{"formula": "Ca6N2AsP", "sg": "#31", "xc": "PET-MAD-S 1.6 (machine-learned potential)", "bulk modulus [GPa]": 63}
{"formula": "MgPbO2 (magnesium lead oxide)", "sg": "#99", "xc": "rev-vdW-DF2", "remark": "doubtful: the cell and its end members may not have kept one structure", "energy of mixing ΔE_mix (reference states: PbO and MgO, both in space group P4/nmm) [meV/atom]": 61.65}
{"formula": "low quartz (silicon dioxide)", "case": "(0001) slab, 7.3 Å thick", "xc": "PBEsol", "surface energy σ [J m-2]": 2.4, "lab value": "SiO2 (quartz, P3121): mean surface energy = 0.78 J/m² (powder)"}
{"formula": "Ni-Cu-Al compound NiCuAl2", "sg": "#8", "case": "Fe incorporated on the Cu sublattice, x_Fe = 11.1%", "xc": "r2SCAN", "electronic density of states near the Fermi level (within about 0.4 eV) [states/eV per atom]": 0.271, "DOS spin polarization near EF [%]": -8.95, "net spin magnetic moment per cell [μB]": 1.704, "maximum spin magnetic moment on a single atom [μB]": 1.799}
{"formula": "AlSb (aluminium antimonide)", "case": "(110) slab, 13.2 Å thick", "xc": "LAK", "theoretical energy gap [eV]": 1.1, "lab value": "bulk AlSb (F-43m): band gap = 1.62 eV (300 K)"}
{"formula": "β-trisilicon tetranitride", "case": "neutral Si self-interstitial, 28-atom supercell, Si-rich conditions", "xc": "LDA", "remark": "doubtful: it includes the strain energy of another functional's geometry", "formation enthalpy [eV]": 5.9}
{"formula": "TiSn2S6", "sg": "C2/m", "case": "sheet, 1 layer", "xc": "r2SCAN", "ionization potential [eV]": 6.7}
{"formula": "CoNi2Si6 (cobalt nickel silicide)", "sg": "#71", "xc": "PBEsol", "electronic density of states near the Fermi level (within about 0.4 eV) [states/eV per atom]": 0.172}
{"formula": "Ti-W compound TiW2", "sg": "#12", "case": "(100) slab, 11.8 Å thick", "xc": "r2SCAN", "electronic density of states near the Fermi level (within about 0.2 eV) [states/eV per atom]": 1.001}
{"formula": "Co-Ni compound Co5Ni", "sg": "#10", "xc": "MEAM (force field)", "polycrystalline shear modulus in the Voigt-Reuss-Hill approximation [GPa]": 89.45, "E_Hill [GPa]": 234.5, "VRH Poisson's ratio": 0.310, "longitudinal sound velocity vl (polycrystalline) [km/s]": 6.058, "shear sound speed (polycrystalline) [km/s]": 3.176, "Debye temperature from elastic constants [K]": 475.1}
{"formula": "In5PAs4", "sg": "#160", "xc": "SevenNet-l3i5 (machine-learned potential)", "polycrystalline shear modulus in the Voigt-Reuss-Hill approximation [GPa]": 23.29, "E_Hill [GPa]": 60.45, "single-crystal elastic constant C11 [GPa]": 83.19, "single-crystal elastic constant C12 [GPa]": 34.54, "single-crystal elastic constant C13 [GPa]": 30.89, "single-crystal elastic constant C33 [GPa]": 88.94}
{"formula": "Li2F (lithium fluoride)", "sg": "#164", "xc": "PBE", "volume [Å³ per atom]": 12}
{"formula": "In2SeS", "sg": "#8", "case": "atomically thin sheet, 2 ML", "xc": "PBE+D3(BJ)", "theoretical lowest direct band-gap energy E_dir [eV]": 1.225}
{"formula": "3R-MoSe2", "sg": "R3m", "case": "sheet, 1 layer", "xc": "optB86b-vdW", "ionization potential [eV]": 5.5}
{"formula": "SbPO4", "sg": "P21/m", "xc": "r2SCAN+D3(BJ)", "hole conductivity effective mass (directional harmonic mean) [mₑ]": 0.919}
{"formula": "cubic sodium tetraselenoantimonate", "xc": "PBE+D3", "theoretical max. energy gap near EF [eV]": 1.047, "theoretical energy gap between occupied and unoccupied states [eV]": 0.944}